- C16H10I2O2 (C2/c): r²SCAN+rVV10 m*_h,b 5.8 m_0, valence-band hole effective mass at an angle of 10° to the reciprocal axis c* 17 m_0
- Ca2MgIn9 (P4/mmm, no. 123): DFT-r2SCAN reflectivity (450 nm) 82 %, reflectivity (550 nm) 85 %, reflectivity (633 nm) 85 %, reflectivity (650 nm) 85 %